When LiOsCl6 (No. 2) is calculated with r2SCAN (remark: doubtful), the electron effective mass is 1.62 electron masses. We ran PBEsol on Ca2IrH5 (No. 107) and found that its electron effective mass is 0.62 electron masses. We ran r2SCAN on FrLuTe2 (No. 194) and found that its electron effective mass is 0.44 electron masses. We ran PBEsol on Li2Ta3Nb3O16 (C2) and found that its electron effective mass is 1.48 electron masses.